formula & symmetry & functional & volume-normalized absorption cross section of a small nanosphere in water (400–700 nm) [μm²/μm³] & volume-normalized absorption cross section of a small nanosphere in water (700–1350 nm) [μm²/μm³] \\
\hline
Ti$_2$Zr$_2$GeSi & P4mm, no. 99 & r2SCAN meta-GGA & 13 & 4.9 \\